CaZnSbH (space group R-3m) | HSE | computed band gap: 1.17 eV
AgGa2S3I (space group P1), neutral S vacancy (next to 3 Ga), 35-atom cell | r²SCAN | computed largest eigenvalue gap in the neighborhood of the Fermi level: 1.071 eV | computed HOMO-LUMO energy gap ΔEHL: 1.071 eV
Rh4Cu (space group R-3m), (10-11) facet, t_film = 6.9 Å | HSE12s | work function Φ: 4.45 eV
gamma-CuTi-type TiAg, (101) facet, t_film = 10.8 Å | HISS | computed band gap: 0.00 eV